Calculated properties

* cubic GaN(110) with a PbS(100) overlayer: r²SCAN+rVV10 with HSE06 band edges VBO (film relative to the substrate) 1.58 eV
* Fm-3m BaF2(110) on Pnma BaCl2(100): r²SCAN+rVV10 with HSE06 band edges VBO (film relative to the substrate) -2.06 eV, CBO (film relative to the substrate) 0.52 eV